First-principles data

[HSE] Cu2CdSiS4 [Pc, monoclinic]: calculated band gap = 2.54 eV [observed: Cu2CdSiS4 (orthorhombic, Pmn21): band gap = 2.45 eV]
[r²SCAN] Sc2Ni3Ir [R-3m], (10-17) surface, no spin: surface energy = 2.14 J/m²
[r²SCAN] stillwellite-type BaBAsO5: net magnetic moment = 0.00 μB per atom
[r2SCAN+U ΔSCF, scaled to measurement] Sr2CaAlO4F [Ima2, orthorhombic]: estimated energy of Ce³⁺'s lowest 4f-5d absorption = 3.29 eV